formula, symmetry, method, volume [Å³/atom]
BaFeO7P2, P2_1/c, r²SCAN+U, 13.8
Ce2O(AsO4)2, Cmce, r2SCAN meta-GGA, 16.9
Mg2Zn3Ga, Fmmm, r2SCAN meta-GGA, 16.9
RaPa(PO4)2, C2/c, r2SCAN meta-GGA, 13.8
Cl4HPu, P-1, r²SCAN+rVV10, 23.9
B2CoRu5Sc2, P4/mbm, r2SCAN meta-GGA, 12.9
Au6Ba2BiSi, R-3m, r2SCAN meta-GGA, 25.5
GeO, Pmn21, r²SCAN+rVV10, 15.3